According to vdW-DF-C09, Cs3ZnF6 (P-1, #2) has a formation energy of -2.68 eV/atom.

According to PET-MAD-S 1.6 (machine-learned potential), K2CdSiS3Te (Cm, #8) has a formation energy of -0.99 eV/atom.

At the DFT (r2SCAN) level, Eu4Sb2O (I4/mmm, #139) shows a formation energy of -1.85 eV/atom.

At the MACE-MPA-0 (machine-learned potential) level, TaNb4Mo (Cmmm, #65) shows a formation energy of -0.04 eV/atom.

According to PET-OMAD-S (machine-learned potential), PdPt2In3 (P-3m1, #164) has a formation energy of -0.44 eV/atom.

According to r2SCAN+rVV10, Ti3S5O (P31m, #157) (remark: doubtful: it includes the strain energy of another functional's geometry) has a formation energy of -1.84 eV/atom.

According to hybrid DFT (HSE06), CuAl3 (P21/m, #11) (remark: doubtful: it includes the strain energy of another functional's geometry) has a formation energy of -0.06 eV/atom.

According to HSE06+D3(BJ), Cr2CP2 (R-3m, #166) has a formation energy of 0.21 eV/atom.

At the DFT (PBEsol) level, Ti2GaC (R-3m, #166) shows a formation energy of -0.81 eV/atom.

At the PET-OMAD-S (machine-learned potential) level, ordered Zn0.5Hg0.5S (Pmn21, #31) shows a formation energy of -0.44 eV/atom.

According to SevenNet-0 (machine-learned potential), HgCd4Se2Te3 (R3m, #160) has a formation energy of -0.46 eV/atom.

At the DFT (r2SCAN) level, ordered Sc0.5Al0.5N (Pmmn, #59) shows a formation energy of -1.72 eV/atom.

According to hybrid DFT (HSE06), CaZrIr (P4/nmm, #129) (remark: doubtful: it includes the strain energy of another functional's geometry) has a formation energy of -0.62 eV/atom.

At the PET-OMat-S (machine-learned potential) level, La2Ag2ZnHgGa4 (C222) shows a formation energy of -0.46 eV/atom.

At the DFT (r2SCAN) level, CuGaC4P4 (P-43m, #215) shows a formation energy of 1.05 eV/atom.

According to rSCAN, Ba3O2S (P-3m1, #164) (remark: doubtful: it includes the strain energy of another functional's geometry) has a formation energy of -2.52 eV/atom.

According to hybrid DFT (HSE06), TiNbAl4 (Amm2, #38) has a formation energy of -0.46 eV/atom.

According to DFT (r2SCAN), L12 Pt3Pb has a formation energy of -0.12 eV/atom.

According to hybrid DFT (HSE06), AlNbO4 (Cmmm, #65) (remark: doubtful: it includes the strain energy of another functional's geometry) has a formation energy of -2.92 eV/atom.

According to PET-MAD-S 1.6 (machine-learned potential), PdZn3 (P63/mmc, #194) has a formation energy of -0.36 eV/atom.

According to DFT (r2SCAN), Na2GeBrCl3 (Amm2, #38) has a formation energy of -1.52 eV/atom.

According to DFT (r2SCAN), Fe5Al2 (R-3m, #166) has a formation energy of -0.19 eV/atom.

According to PET-OMAD-S (machine-learned potential), LiLuRuH6 (F-43m, #216) has a formation energy of -0.46 eV/atom.

At the DFT (r2SCAN) level, Y2S (P4/nmm) shows a formation energy of -1.54 eV/atom.